Compound & Space group & Theory & Result \\
\hline
Sn$_4$TiO$_{10}$ & P-1, No. 2 & r2SCAN+SOC & spin splitting ΔE$_{VB}$ 0.00 meV; valence-band spin-splitting coefficient α 0.00 eV Å; spin splitting of the conduction band 0.00 meV; spin-splitting coefficient α$_{CB}$ 0.00 eV Å \\
C$_8$H$_9$F$_8$N$_4$NiSb & P4/nmm, No. 129 & r2SCAN+rVV10 & Sb quadrupolar coupling magnitude 54.5 MHz; highest pure quadrupole resonance frequency of antimony 16.4 MHz; EFG tensor eigenvalue V$_{zz}$ for C 3.10 ×10²¹ V/m²; η$_Q$(C) 0.88; EFG tensor eigenvalue V$_{zz}$ for N -7.28 ×10²¹ V/m²; η$_Q$(N) 0.44 \\
ReKRbF$_6$ & P-31c, No. 163 & r2SCAN meta-GGA & hull distance 45 meV per atom; E$_{coh}$ 4.34 eV/atom; D$_{calc}$ 4.41 g/cm3; formation energy with SOC -2.727 eV/atom \\
TaBiCa$_2$O$_6$ & Cmc2$_1$, No. 36 & r2SCAN meta-GGA & c-axis electron effective mass 0.50 m0; effective electron mass in the a direction 0.85 m0; electron effective mass along the b axis 9.3 m0 \\
Rh$_2$MgSrGe$_2$ & P4mm, No. 99 & r2SCAN meta-GGA & Mg quadrupolar coupling magnitude 2.14 MHz; highest pure quadrupole resonance frequency of magnesium 0.643 MHz; EFG tensor eigenvalue V$_{zz}$ for Rh -2.12 ×10²¹ V/m²; η$_Q$(Rh) 0.50 \\
La2MgMnO6 & C2/m & r2SCAN+U & electron occupation of the 5d subshell per lanthanum atom 1.1; normalized first moment of the occupied La 5d projected density of states about the VBM -2.35 eV; electron occupation of the 4f subshell per lanthanum atom 0.2; normalized first moment of the occupied La 4f projected density of states about the VBM -1.47 eV; electron occupation of the 3d subshell per manganese atom 4.8; normalized first moment of the occupied Mn 3d projected density of states about the VBM -3.51 eV \\
MgSe$_2$ & R-3m, No. 166 & r2SCAN+SOC & spin splitting ΔE$_{VB}$ 0.00 meV; valence-band spin-splitting coefficient α 0.00 eV Å; spin splitting of the conduction band 0.00 meV; spin-splitting coefficient α$_{CB}$ 0.00 eV Å \\
TiCrNaS$_4$ & Cm, No. 8 & r2SCAN meta-GGA & electron band mass 0.91 m0 \\